DFT results

r2SCAN meta-GGA gives RuAu4 (space group R-3m, #166) ((0001)-plane biaxial strain: -0.75%) a density of states N(E) averaged over approximately E_F ± 0.2 eV of 0.481 states/eV per atom, a spin polarisation near the Fermi level of -22.34 % and a highest spin magnetic moment among all atomic sites of 1.476 μ_B.
rev-vdW-DF2 predicts that Sn4C3Ge (space group P63mc) has a density of states N(E) averaged over approximately E_F ± 0.4 eV of 0.188 states/eV per atom.
HSE06@PBE predicts that BaHfO2F2 (space group R3m, #160) has a theoretical smallest direct gap of 6.393 eV.
PET-OMAD-S (machine-learned potential) gives Sn5Si9 (space group R3m) (remark: without LO-TO splitting) an ω_max(Γ) of 446 cm⁻¹.